Computed values

formula; space group; system; functional; result
K4OBr2; I4/mmm; +3% uniaxial strain along [110]; PET-MAD-S 1.6 (machine-learned potential); "E_strain 1.693 meV per atom; longitudinal stress in uniaxial tension (+) or compression (−) 0.592 GPa"
C8H12N4; P-1; [001] axis strained by +2.4%, remaining dimensions unchanged; GLLB-SC; calculated minimum direct band gap 5.151 eV
CuAlBr4; I-4; -; GGA-PBEsol; "elastic constant C33 21.53 GPa; elastic constant C44 11.43 GPa; ν_VRH 0.196; longitudinal sound speed in the polycrystalline material 2.161 km/s; transverse elastic wave velocity in the polycrystal 1.329 km/s; elastic-constant Debye temperature TD 142.5 K"
ScAsTe; P4/nmm; -; GGA-PBEsol; lowest zone-center optical phonon frequency (negative if imaginary) 70.45 1/cm
ordered Sn0.5Ge0.25Si0.25; R-3m; (11-20) biaxial strain, ε = +1.2%; GGA-PBEsol; calculated bandgap 0.0 eV
AlO6PSc2; R3; -; SevenNet-l3i5 (machine-learned potential); lowest zone-center optical phonon frequency (negative if imaginary) 153.3 1/cm
AsGaIn3Sb3; R3m; (10-10) biaxial strain, ε = -1.6%; PET-OMat-S (machine-learned potential); V/N 33 Å³ per atom
CuMg4Pd3; Fmmm; -; DFT-LDA; density of states within about 0.4 eV of the Fermi energy 0.352 states/eV per atom